DFT results

Q: What does DFT (r2SCAN) give for a cobalt dopant on a nickel site (CoNi) in tetragonal PtPdNi2Si2 (P4mm, no. 99) (on 1 of 8 sublattice sites)?
A: The unit-cell parameter a is 3.535 Å, the c-axis lattice parameter is 6.036 Å, the average distance from the impurity site to the 12 nearest atoms is 2.539 Å and the per-atom volume change ΔV/V0 is -0.152 %.

Task: estimate the hybrid DFT (HSE06) result for tetragonal Li2O(101) (P42/mnm, no. 136) (d_slab = 12.4 Å).
Answer: mean nearest-neighbor separation 1.857 Å, film thickness (nucleus to nucleus) 11.15 Å and shortest interatomic contact 1.777 Å

Q: What does TM give for tetragonal K2RuCl4Br2(101) (I4/mmm, no. 139) (d_slab = 11.4 Å)?
A: The DOS within ~0.2 eV of EF is 0.377 states/eV per atom, the degree of spin polarisation around EF is -99.92 % and the maximum local spin moment is 1.467 μB.

Q: What does WC give for Cd substituting for Cu in delafossite LaCuO2 (R-3m) (12.5% Cd)?
A: The total spin moment per cell is 1 μB and the maximum local spin moment is 0.351 μB.

Task: estimate the vdW-DF3-opt2 result for tetragonal SrAu2Ag2(100) (I4/mmm, no. 139) (d_slab = 4.1 Å) (remark: doubtful).
Answer: DOS within ~0.2 eV of EF 0.258 states/eV per atom

Task: estimate the DFT (r2SCAN) result for a 2D sheet of monoclinic Zr2Sn3S5Se5 (Cm, no. 8) (2L).
Answer: E_vac − E_CBM 5.94 eV

Q: What does DFT (r2SCAN) give for a lead dopant on a magnesium site (PbMg) in wolframite-type MgMoO4 (on 1 of 4 sublattice sites)?
A: The unit-cell parameter a is 4.837 Å, the lattice constant b is 5.811 Å, the c-axis lattice parameter is 5.025 Å, the average distance from the impurity site to the 6 nearest atoms is 2.413 Å and the per-atom volume change ΔV/V0 is 8.120 %.

Task: estimate the hybrid DFT (HSE06) result for a neutral chromium vacancy defect (VCr) in tetragonal Na2CrO4 (I-42m, no. 121) (supercell of 28 atoms).
Answer: calculated largest gap near EF 3.457 eV, calculated energy gap between occupied and unoccupied states 3.457 eV, total spin moment per cell 6 μB and maximum local spin moment 1.439 μB

Task: estimate the hybrid DFT (HSE06) result for tetragonal Rb2SiH5F (I4mm, no. 107).
Answer: calculated largest gap near EF 3.927 eV and calculated energy gap between occupied and unoccupied states 3.927 eV

Q: What does hybrid DFT (HSE06) give for monoclinic CsZnAs(010) (C2/m, no. 12) (d_slab = 6.3 Å)?
A: The specific surface energy is 0.40 J/m2.

Task: estimate the hybrid DFT (HSE06) result for triclinic CuAg3Cd2Ge2Se4Te4 (P1, no. 1).
Answer: mass per unit volume 5.768 g/cm³, mean nearest-neighbor separation 2.534 Å, unit-cell parameter a 7.445 Å, lattice constant b 7.516 Å, c-axis lattice parameter 8.644 Å and mean Ag–neighbor distance (4 nearest neighbors) 2.708 Å

Task: estimate the DFT (r2SCAN) result for Re substituting for Cu (site 2 of 2) in Cu2ZnSnS4 (I-4) (1 in 8).
Answer: unit-cell parameter a 5.511 Å, c-axis lattice parameter 10.71 Å, average distance from the impurity site to the 4 nearest atoms 2.232 Å and per-atom volume change ΔV/V0 2.542 %

Q: What does DFT (PBEsol) give for rhombohedral Bi2SbTe(10-10) (R-3m, no. 166) (d_slab = 5.3 Å)?
A: The vacuum work function is 3.97 eV.

Q: What does hybrid DFT (HSE06) give for P substituting for As (site 1 of 3) in Ba2AuCu3As4 (C222) (1 in 12)?
A: The energy of substitution is 0.26 eV.

Task: estimate the DFT (PBEsol) result for tetragonal FePt2(110) (I4/mmm, no. 139) (d_slab = 9.6 Å).
Answer: vacuum work function 5.26 eV

Task: estimate the SevenNet-0+D3(BJ) (machine-learned potential) result for Br substituting for Se (site 6 of 6) in WMo3Se6Te2 (Cm) (1 in 12).
Answer: energy of substitution 0.37 eV

Task: estimate the DFT (PBEsol) result for a chlorine dopant on an oxygen site (ClO) in a sheet of NiO2 (on 1 of 24 sublattice sites).
Answer: energy of substitution 0.96 eV

Q: What does r2SCAN+D3(BJ) give for WMo3Se7Te (Pm)?
A: The unit-cell parameter a is 5.761 Å, the lattice constant b is 3.328 Å and the c-axis lattice parameter is 13.23 Å.

Task: estimate the r2SCAN+D3(BJ) result for a sheet of VPt4S3Se7 (Cm) (1 layer).
Answer: formation energy -0.41 eV per atom

Q: What does DFT (r2SCAN) give for hexagonal LaYO3 (P-6m2, no. 187)?
A: The volume is 20.6 Å³ per atom.

Task: estimate the r2SCAN+SOC result for Mg3La4Ge (P4/mmm).
Answer: DOS within ~0.2 eV of EF 0.942 states/eV per atom

Task: estimate the hybrid DFT (HSE06) result for a neutral germanium vacancy defect (VGe) (site 5 of 5) in orthorhombic SnGe9 (Imm2, no. 44) (supercell of 30 atoms).
Answer: DOS within ~0.4 eV of EF 0.176 states/eV per atom

Task: estimate the CAM-B3LYP result for a neutral francium vacancy defect (VFr) (next to 1 Au and 5 Cl) in orthorhombic Fr4AuCl3 (Cmmm, no. 65) (supercell of 32 atoms).
Answer: calculated largest gap near EF 3.528 eV, total spin moment per cell 1 μB and maximum local spin moment 0.452 μB

Q: What does hybrid DFT (HSE06) give for a gallium dopant on a germanium site (GaGe) (site 2 of 3) in monoclinic Ti3Nb3Ge4 (C2, no. 5) (on 1 of 12 sublattice sites)?
A: The energy of substitution is 0.40 eV.

Q: What does MS0 give for tetragonal Ti4Pd4Zn(001) (I4/mmm, no. 139) (d_slab = 7.6 Å)?
A: The vacuum work function is 4.09 eV.

Q: What does WC give for trigonal Sr2AuIn6 (P-3, no. 147)?
A: The DOS within ~0.4 eV of EF is 0.480 states/eV per atom.

Task: estimate the r2SCAN+SOC result for monoclinic Ca2C2At (C2/c, no. 15).
Answer: DOS within ~0.2 eV of EF 0.498 states/eV per atom

Q: What does vdW-DF2 give for a 2D sheet of trigonal InSiTe3 (P-31m, no. 162) (number of layers: 1)?
A: The E_vac − E_CBM is 5.09 eV.

Task: estimate the DFT (PBEsol) result for tetragonal NdRu2Ge2(100) (I4/mmm, no. 139) (d_slab = 6.3 Å).
Answer: DOS within ~0.2 eV of EF 0.720 states/eV per atom

Q: What does PBEsol+DMFT give for hexagonal Fe6In2B (P-62m, no. 189)?
A: The largest persistent d-electron local moment in the paramagnet is 1.935 μB and the max. instantaneous d moment is 2.381 μB.

Q: What does optB88-vdW give for a platinum dopant on a gold site (PtAu) (next to 9 Au and 3 Cu) in rhombohedral Au3Cu2 (R-3m, no. 166) (on 1 of 21 sublattice sites)?
A: The DOS within ~0.4 eV of EF is 0.307 states/eV per atom.

Q: What does hybrid DFT (HSE06) give for monoclinic Rb2HOCl (P21/m, no. 11)?
A: The shortest interatomic contact is 0.964 Å.